Computed values

When MgInGaO4 (Imma) is calculated with PBEsol (remark: doubtful: it includes the strain energy of another functional's geometry), the energy of mixing from MgGa2O4 and MgIn2O4 in the Fd-3m structure is 30.57 meV/atom.